First-principles data

Within HSE, a pair made of a Hf substitutional on Al and the H interstitial (Hf<sub>Al</sub>–H<sub>i</sub>) in wurtzite AlN (energetically preferred configuration in each charge state) (remark: the pair may not be bound; not checked against measurements) is found to have a lowest diagonal component of the elastic dipole tensor in its principal axes, for charge state +2 and a Fermi level at the valence band edge (positive if it swells the crystal) of 8.4 eV, an elastic dipole tensor, middle principal component, q = +2, E<sub>F</sub> at VBM, positive if the defect expands the lattice of 9.1 eV and a maximum eigenvalue of the elastic dipole tensor P<sub>ij</sub> for q = +2 and E<sub>F</sub> = E<sub>VBM</sub> (positive = expansive) of 21.1 eV.
A pair made of a Hf substitutional on Al and an Al vacancy defect (Hf<sub>Al</sub>–v<sub>Al</sub>) in theta-Al<sub>2</sub>O<sub>3</sub> (space group C2/m) (energetically preferred configuration in each charge state) was studied in r²SCAN (remark: not checked against measurements), where its lowest diagonal component of the elastic dipole tensor in its principal axes, for charge state -2 and a Fermi level at the valence band edge (positive if it swells the crystal) equals -18.7 eV, its elastic dipole tensor, middle principal component, q = -2, E<sub>F</sub> at VBM, positive if the defect expands the lattice equals 14.8 eV and its maximum eigenvalue of the elastic dipole tensor P<sub>ij</sub> for q = -2 and E<sub>F</sub> = E<sub>VBM</sub> (positive = expansive) equals 19.7 eV.
Within r²SCAN, Sr on Hf's site next to interstitial Li in monoclinic HfO2 (space group P21/c) (in its lowest form at each charge) (remark: not checked against measurements) is found to have a lowest diagonal component of the elastic dipole tensor in its principal axes, for charge state -1 and a Fermi level at the valence band edge (positive if it swells the crystal) of 15.5 eV, an elastic dipole tensor, middle principal component, q = -1, E<sub>F</sub> at VBM, positive if the defect expands the lattice of 18.3 eV and a maximum eigenvalue of the elastic dipole tensor P<sub>ij</sub> for q = -1 and E<sub>F</sub> = E<sub>VBM</sub> (positive = expansive) of 29.8 eV.
A vanadium substitutional on Si in sinoite (Si<sub>2</sub>N<sub>2</sub>O) (energetically preferred configuration in each charge state) was studied in DD-r²SCAN (remark: the supercell may bias an open shell's anisotropy; not checked against measurements), where its lowest diagonal component of the elastic dipole tensor in its principal axes, for charge state -1 and a Fermi level at the valence band edge (positive if it swells the crystal) equals 7.1 eV, its elastic dipole tensor, middle principal component, q = -1, E<sub>F</sub> at VBM, positive if the defect expands the lattice equals 11.7 eV and its maximum eigenvalue of the elastic dipole tensor P<sub>ij</sub> for q = -1 and E<sub>F</sub> = E<sub>VBM</sub> (positive = expansive) equals 16.6 eV.
Interstitial Mo in wurtzite GaN (space group P63mc) (in the lowest form on its migration path) was studied in HSE (remark: a rival form or path lies close; the supercell may bias an open shell's anisotropy; not checked against measurements), where its lowest diagonal component of the elastic dipole tensor in its principal axes, for charge state +2 and a Fermi level at the valence band edge (positive if it swells the crystal) equals 16.1 eV, its elastic dipole tensor, middle principal component, q = +2, E<sub>F</sub> at VBM, positive if the defect expands the lattice equals 21.8 eV and its maximum eigenvalue of the elastic dipole tensor P<sub>ij</sub> for q = +2 and E<sub>F</sub> = E<sub>VBM</sub> (positive = expansive) equals 28.2 eV.
Al on La's site next to Ge on La's site in hexagonal La2O3 (space group P-3m1) (in its lowest form at each charge) was studied in DD-r²SCAN (remark: depends on the cell's size; not checked against measurements), where its lowest diagonal component of the elastic dipole tensor in its principal axes, for charge state -3 and a Fermi level at the valence band edge (positive if it swells the crystal) equals 1.3 eV, its elastic dipole tensor, middle principal component, q = -3, E<sub>F</sub> at VBM, positive if the defect expands the lattice equals 10.9 eV and its maximum eigenvalue of the elastic dipole tensor P<sub>ij</sub> for q = -3 and E<sub>F</sub> = E<sub>VBM</sub> (positive = expansive) equals 11.6 eV.
A pair made of a substitutional Au impurity and a substitutional S impurity (Au<sub>Si</sub>–S<sub>Si</sub>) in diamond cubic Si (space group Fd-3m) (energetically preferred configuration in each charge state) was studied in HSE, where its algebraically smallest eigenvalue of P<sub>ij</sub>, the elastic dipole tensor, in the 0 charge state (positive if the crystal expands) equals -4.0 eV, its P<sub>2</sub> (q = 0), elastic dipole tensor eigenvalue with P<sub>1</sub> ≤ P<sub>2</sub> ≤ P<sub>3</sub> (positive for expansion) equals 4.2 eV and its largest principal value of the elastic dipole tensor in charge state 0 (positive for lattice expansion) equals 4.8 eV.
Within HSE, a pair made of a P substitutional on Si and the N interstitial (P<sub>Si</sub>–N<sub>i</sub>) in 4H-SiC (space group P6<sub>3</sub>mc) (energetically preferred configuration in each charge state) (remark: the pair may not be bound; not checked against measurements) is found to have a lowest diagonal component of the elastic dipole tensor in its principal axes, for charge state +2 and a Fermi level at the valence band edge (positive if it swells the crystal) of 1.6 eV, an elastic dipole tensor, middle principal component, q = +2, E<sub>F</sub> at VBM, positive if the defect expands the lattice of 7.5 eV and a maximum eigenvalue of the elastic dipole tensor P<sub>ij</sub> for q = +2 and E<sub>F</sub> = E<sub>VBM</sub> (positive = expansive) of 26.2 eV.
Within r²SCAN, a pair made of a Mg substitutional on Si and the F interstitial (Mg<sub>Si</sub>–F<sub>i</sub>) in α-quartz SiO<sub>2</sub> (space group P3<sub>2</sub>21) (energetically preferred configuration in each charge state) (remark: the supercell may bias an open shell's anisotropy; not checked against measurements) is found to have a lowest diagonal component of the elastic dipole tensor in its principal axes, for charge state -2 and a Fermi level at the valence band edge (positive if it swells the crystal) of 1.5 eV, an elastic dipole tensor, middle principal component, q = -2, E<sub>F</sub> at VBM, positive if the defect expands the lattice of 5.6 eV and a maximum eigenvalue of the elastic dipole tensor P<sub>ij</sub> for q = -2 and E<sub>F</sub> = E<sub>VBM</sub> (positive = expansive) of 8.8 eV.
A pair made of a Fe substitutional on Ga and a Hf substitutional on Ga (Fe<sub>Ga</sub>–Hf<sub>Ga</sub>) in β-Ga<sub>2</sub>O<sub>3</sub> (space group C2/m) (energetically preferred configuration in each charge state) was studied in r²SCAN (remark: the supercell may bias an open shell's anisotropy; not checked against measurements), where its algebraically smallest eigenvalue of P<sub>ij</sub>, the elastic dipole tensor, in the 0 charge state (positive if the crystal expands) equals 12.6 eV, its P<sub>2</sub> (q = 0), elastic dipole tensor eigenvalue with P<sub>1</sub> ≤ P<sub>2</sub> ≤ P<sub>3</sub> (positive for expansion) equals 12.9 eV and its largest principal value of the elastic dipole tensor in charge state 0 (positive for lattice expansion) equals 15.3 eV.